Calculations on tetragonal Ag<sub>2</sub>Sb<sub>2</sub>Te<sub>3</sub>Se in I4/mmm with SevenNet-l3i5 (machine-learned potential) yield a volume per atom of 27.6 Å^3/atom.